DFT results

| compound | space group | system | functional | remark | enthalpy of formation [eV per atom] |
|---|---|---|---|---|---|
| rhombohedral Li₂InBiBr₆ | #148 | - | MACE-MPA-0 (machine-learned potential) | - | -1.21 |
| tetragonal Ti₂Co₂Ag | #127 | - | r2SCAN+rVV10 | - | -0.15 |
| orthorhombic BaSr₂Li₄ | #71 | - | DFT (PBEsol) | - | 0.05 |
| monoclinic TaSn₂S₂Se₄ | #12 | - | r2SCAN+rVV10 | doubtful: it includes the strain energy of another functional's geometry | -0.62 |
| monoclinic Pb₃S₂Te | #12 | C2/m-type ordering | DFT (PBEsol) | - | -0.46 |
| tetragonal IrPt₅Cu₄ | #123 | - | HSE06 hybrid DFT | - | -0.11 |
| monoclinic Ba₄Sr₃MgSn₄ | #6 | - | PET-OMat-S (machine-learned potential) | - | -0.61 |
| Pb2SnCd2Se5 | I4mm | - | HSE06 hybrid DFT | doubtful: it includes the strain energy of another functional's geometry | -0.53 |
| hexagonal CaAuSb | #186 | - | HSE06 hybrid DFT | doubtful: it includes the strain energy of another functional's geometry | -0.89 |
| triclinic VMo₃B₄ | #2 | - | DFT (PBEsol) | - | -0.63 |
| hexagonal SnZnSSe | #186 | - | HSE06 hybrid DFT | - | -0.49 |
| orthorhombic Ta₃C₂ | #63 | - | DFT (PBEsol) | - | -0.52 |